Calculated properties

V_Si near the interface of SiO₂ on a strain-relaxed Si₀.₂₅Ge₀.₇₅(001) substrate, 1.0 Å into the Si0.25Ge0.75 from interface 1, at a site bonded to 1 Ge + 1 O + 2 Si
functional: HSE06
remark: one site in one model; one charge is only metastable; the defect moves or rebonds away from this site; includes a wider rearrangement of the stack; its rebonding leaves an atom further out short of a bond; not converged with the cell's size; this method missed its lab check
defect transition level (-2/-3) above EV of Si₀.₂₅Ge₀.₇₅: 1.81 eV
EC − Et (-2/-3, Si₀.₂₅Ge₀.₇₅): -0.98 eV
-2/-3 trap level above the valence band edge of amorphous SiO₂: 6.17 eV
trap depth below the conduction band of amorphous SiO₂, -2/-3 transition: 1.31 eV

SiO₂(101) (α-cristobalite, 4.9 single silanols/nm²), band of the antisymmetric C-H stretch of CH3 bonded to N (the higher in wavenumber of 2 such; 5 modes per cell) at the reacting site before the step O-Mo(NMe2)3* → O-MoH(NMe2)2* + MeN=CH2 (earlier: Mo(NMe2)4 binds at O-H and loses NMe2 as HNMe2), lateral cell size 1.6 nm²
functional: PBEsol
remark: such values missed their lab check in r2SCAN+rVV10
harmonic vibrational frequency (intensity-weighted average): 3033 1/cm

hafnium zirconate (HfZrO₄) (space group P-1), Kᵢ, chemically ordered alloy, elemental reservoirs (Δμi = 0 for all species)
functional: rev-vdW-DF2 with HSE06 band edges
remark: a lower state may be missing; not checked against measurements
defect formation enthalpy with the Fermi energy at midgap: 3.89 eV
favoured charge state with the Fermi energy at the middle of the band gap: 1 e

copper dialuminide (CuAl₂) (space group I4/mcm), randomly placed Ru atoms on Cu sites, c = 2.9/100 per lattice site, or 9% relative to Cu sites only, static ions, directional average
functional: LDA + Kubo-Greenwood on PBEsol geometries
residual (zero-temperature) resistivity: 18.2 μΩ-cm
specific residual resistivity of the defects ρ0/c: 6.4 μΩ cm per % of sites

clean W(110) surface, surface W atom (bonded to 10 W, and to 2 C of the adsorbate; level with the adsorbate-free surface's top heavy atom) beside intact adsorbed W(CO)6, surface concentration Γ = 0.88 nm⁻²
functional: r2SCAN+rVV10
remark: partly dissociated, with a bond stretched by over 18%; at best metastable, as a reacted form is lower
minimum W–W bond length: 2.67 Å
d_max(W–W): 3.33 Å
shortest surface–adsorbate W–C distance: 2.05 Å
d_max(W–C) to the adsorbate: 2.65 Å

zinc-blende indium(III) phosphide (space group F-43m), N(P)–Si(In), charge +1, C3v symmetry, local vibrational mode: the 4th highest of 6, mostly of atoms other than the defect's Si and N, 2-fold degenerate, in a phonon gap
functional: r2SCAN
remark: its lab check passed, but had no case like this
isotopic shift in harmonic frequency on replacing the defect's ¹⁴N with ¹⁵N: -0.3 1/cm

anatase TiO₂ co-doped with 1 Zn substituting for Ti and 2 interstitial H per 16 formula units, most stable configuration found, fully relaxed cell, P1 symmetry
functional: HSE06 on r2SCAN+rVV10 geometries
remark: not checked against measurements
calculated E_gap: 3.67 eV

a single Co adatom on Cu(100) with Mn in a quarter of its top layer
functional: transition-state theory on RPBE with PBEsol's prefactor
remark: not checked against measurements; the added element's arrangement is assumed; the prefactor is assumed, and may be tenfold off
per-path rate constant for adatom exchange with a surface atom at 25 °C: 3.4 s⁻¹
per-path rate constant for adatom exchange with a surface atom at 100 °C: 920 s⁻¹
per-path rate constant for adatom exchange with a surface atom at 250 °C: 550000 s⁻¹
per-path rate constant for adatom exchange with a surface atom at 400 °C: 1.9e+07 s⁻¹

Ga₃AlP₄ (space group P-43m), N(P), ordered alloy
functional: DD-RSH-CAM
only thermodynamically stable charge state: 0.00 e

pristine AlN(10-10), ordered monolayer of the phosphonic acid C18H39O3P (R-PO(OH)2 → RPO3H* + H*, R = octadecyl, H* on a surface anion), grafting density 3.24 molecules/nm², 1 per simulation cell
functional: BEEF-vdW on rev-vdW-DF2 geometries
remark: this kind of calculation missed its lab check; such changes were mostly too negative; protons moved, so the layer isn't quite the equation's product
coating-induced vacuum level shift without band bending: 0.88 eV

rock-salt AlN co-doped with 12.5 at.% Zn and 12.5 at.% Ge (cation basis), 0 GPa, Al₃₆Zn₆Ge₆N₄₈ quasirandom supercell, single configuration
functional: r2SCAN+rVV10
remark: this method missed its lab check
relative energy (wurtzite phase = 0): 438.0 meV per formula unit

SiH3SiHSiH3 adsorbed on Ru/Si-terminated CsCl-type RuSi(110) precovered with 3.1 PF3 per nm², simulation cell of 0.97 nm² in the surface plane
functional: rev-vdW-DF2
remark: this method missed its lab check on clean surfaces; an adsorbate has partly split; an adsorbed state may be short-lived
formation energy referenced to gas-phase SiH₄ and H₂: -2.00 eV

carbon (C) (space group Fd-3m), Fᵢ, charge state -1, free-carrier scattering neglected, defect concentration 1 × 10²⁰ cm⁻³
functional: PBEsol (partly with r2SCAN force constants) + T-matrix and Boltzmann transport
remark: the same calculation in r2SCAN missed its lab check on dopants that give free carriers; may not be converged in the phonon mesh; from a small supercell, whose images affect the defect strongly; rough, as an atom is too loosely held to be harmonic
LTC at 300 K with the defect modelled as massless and altering only the interatomic force constants: 722 W m-1 K-1

bare rutile TiO2(110), ordered monolayer of the amine C10H6F17N (R-NH2 → RNH2*, R = 1H,1H,2H,2H-perfluorodecyl), 2.61 molecules per nm², 1 per cell
functional: r2SCAN+rVV10 on rev-vdW-DF2 geometries
remark: not checked against measurements; sensitive to the slab's thickness
energy of reaction per attached molecule starting from the unfunctionalised substrate and the gas (negative if downhill): -2.32 eV

gas-phase oxygen transfer NbCp(CO)3 + N2O → NbOCp(CO)3 + N2
functional: ωB97X-D3(BJ)
newly formed Nb–O bond distance in product 1: 1.74 Å
Mayer bond order of the new Nb-O bond in the first product: 1.98
Nb Hirshfeld charge (first product): 0.49 e

the gas-phase ligand exchange WH2(O)F2 + BH3 → WH3(O)F + BH2F
functional: CCSD(T)//ωB97X-D3(BJ)
remark: not checked against measurements
molar reaction enthalpy ΔrH at T = 298 K: -62.3 kJ mol⁻¹

slab of hexagonal wurtzite AlN(0001) in contact on both sides with the (0001) surface of short-circuited ruthenium electrodes, 8 cation planes thick, hcp Ru strained to fit the film, abrupt single-domain model, with 1/3 H added for each outermost cation at its top interface, polarized toward the top interface
functional: r2SCAN+rVV10
remark: not checked against measurements; includes any change in the interface's reconstruction
energy of hydrogenating the interface from its stoichiometric state, referenced to H₂ at 0 K, uncorrected: -0.28 eV per H added

cubic gallium(III) arsenide, As(Ga)–V(Ga), charge 0, spin 1/2, about C1 symmetry, nucleus: Ga with 4 As at 2.43 to 2.52 Å, 2.43 Å from the atom with the most spin
functional: HSE06
remark: probably depends on the cell's size; the isotropic part lacks core polarization
⁶⁹Ga A-tensor eigenvalue of least magnitude: -38.9 MHz
⁶⁹Ga A-tensor eigenvalue of intermediate magnitude: -53.1 MHz
⁶⁹Ga principal hyperfine coupling constant (largest in magnitude): -56.4 MHz

dissociation of adsorbed HI into adsorbed H and I on Si/Ti-terminated Ti₅Si₃(0001)
functional: r2SCAN+rVV10//rev-vdW-DF2
remark: not checked against measurements; run without spin, with rev-vdW-DF2's change with spin added; the program warned about an electronic state
reaction energy for separately adsorbed reactants and products: -3.68 eV

Si substituting for Co at the coincidence interface of B20 CoSi(001) with TiN(001), one antisite atom per 0.77 nm², matched at 4:9 surface cells, rotated by 0°, TiN strained by -2.4% and -2.4%
functional: RPBE
remark: not checked against measurements; an idealized interface, with no sites tried inside the TiN; the interface was relaxed in a higher electronic state
min E_seg vs. substitutional solute in bulk CoSi (E_seg < 0: segregation favored): -1.64 eV

clean MgO(100), band of the O-Si stretch of Si bonded to three C and O (one mode per cell) at the reacting site after the step SiMe3(NMe2) → SiMe3* + NMe2*, lateral cell size 1.4 nm²
functional: HSE06-D3(BJ)
remark: such values missed their lab check in r2SCAN+rVV10; the product may have lower forms
ν̃_harm: 756 1/cm

hydrolytic cleavage in water of the silicon–bromine bond on a halogen-etched silicon surface modeled as a Si(SiH₃)₃–Br cluster, 1 extra explicit H2O, pure water with no added etchant, stepwise via adduct
functional: ωB97M-V/SMD//B3LYP-D4
remark: this method missed its lab check; no saddle was found, so a constrained structure stands in for it
E_elec(TS2, Si–Br breaking and H transfer) − E_elec(separated reactants): 21.5 kJ mol⁻¹

CH₂C(OH)CHCO(a) → CH₂C(O)CHCO(a) + H(a) on the Pt(111) facet
functional: harmonic transition-state theory on r2SCAN+rVV10//rev-vdW-DF2
remark: the same calculation in rev-vdW-DF2 missed its lab check on barriers
log10 k_fwd (s⁻¹) at 200 °C: 7.9
log10 k_fwd (s⁻¹) at 300 °C: 8.8
log10 k_fwd (s⁻¹) at 400 °C: 9.4
log₁₀(k_−1/s⁻¹), reverse step, per site with θ = 1 for each reacting adsorbate, T = 300 °C: 7.5
log₁₀ of the surface reaction probability per collision from the gas phase at 300 °C: 0.0

beta-trisilicon tetranitride, Re(Si), charge 0, spin 1/2, about Cs symmetry, nucleus: Re with 5 N at 1.89 to 2.58 Å, part of the defect and with the most spin
functional: DD-PBE0 on HSE06 geometries
remark: transition-metal guests' couplings missed their lab check; the orbital term is left out, and may be large
anisotropic ¹⁸⁷Re hyperfine constant b (A∥ = a + 2b): -223 MHz